α-GaN, fluorine dopant on a nitrogen site neighboring a scandium dopant on a gallium site, spin magnetic moments of 1 and 0 μB in charge states +1 and 0, respectively | HSE06 (remark: one charge is never the lowest (negative U); it has rearranged away from the named sites; from an extrapolated curve; such barriers missed their lab check, and real ones can be far lower) | classical hole-capture energy barrier from the crossing of the configuration-coordinate curves, initial charge 0: 0.31 eV
monoclinic HfO2 [P21/c], N on O's site next to a vacancy of O, on the O site with 3 Hf neighbours at a mean 2.08 Å and the O site with 3 Hf neighbours at a mean 2.08 Å, net spin 0 μB at charge +3 and 1 μB at charge +2, in a metastable form at charge +2 | HISS (remark: one charge is never the lowest (negative U); such barriers missed their lab check, and real ones can be far lower) | classical barrier to electron trapping by the defect in charge state +3, from configuration-coordinate curves: 0.23 eV | activation barrier for capture of an electron at charge +3, Marcus model: 0.17 eV